Task: estimate the LAK result for a rhombohedral Pb4SnSe5(0 1 0) slab in R-3m (6.4 Å slab) (remark: doubtful: it includes the strain energy of another functional's geometry).
Answer: E_surf 0.47 J m⁻²

Task: estimate the MACE-MPA-0 (machine-learned potential) result for the (100) surface of Y2Sc3N5 in C2/m (14.2 Å film).
Answer: E_surf 2.49 J m⁻²